DFT results

- bare hexagonal La2O3(0001), Cl atom (bonded to Hf, and to 2 La of the surface) of intact adsorbed HfCl4, coverage 0.83 per nm²: PBEsol ΔSCF on r²SCAN+rVV10 geometries (remark: its lab check passed, but had no case like this; a little less sure, as it converged slowly) core-level Cl 2p3/2 binding energy (from the vacuum level of the adsorbate-free surface, calibrated to one measured line) 203.37 eV